DFT results

| Formula | System | Method | Remark | Result |
|---|---|---|---|---|
| vacancy of O at the head-to-tail 90° domain wall on (011) in polar orthorhombic (Pca21) HfO2 | a twin that exchanges b and c, by the operation (a,c,b), charge 0, defect at (0.25, 0.75, 0.75) of the non-polar parent's cell, 3-fold O site, one defect per 74 Å² of wall, wall moving with oxygen staying in its cation tetrahedron | r2SCAN on r2SCAN+rVV10 geometries | not checked against measurements; the wall slides freely from some places | overall migration barrier of the domain wall past the defect in the easier direction 0.324 eV; highest overall energy barrier for domain-wall motion past the defect in the harder direction 0.325 eV |
| CH3C(CH)CH2 adsorbed on W(110) | - | optB88-vdW//rev-vdW-DF2 | the same calculation in rev-vdW-DF2 missed its lab check | energy of formation from CH₄(g) and H₂(g) 1.81 eV |
| reaction Ru(C6H6)(chd)(g) + 31 O3(g) → Ru(s) + 12 CO2(g) + 31 O2(g) + 7 H2O(g) | chd: 1,3-cyclohexadiene | ωB97M-V with measured sublimation enthalpies | this method missed its lab check | enthalpy change of the reaction at 298 K -126.83 eV |
| C2 on Si-terminated C54-TiSi₂(111) | - | RPBE//rev-vdW-DF2 | the same calculation in rev-vdW-DF2 missed its lab check | energy of formation from CH₄(g) and H₂(g) 4.28 eV |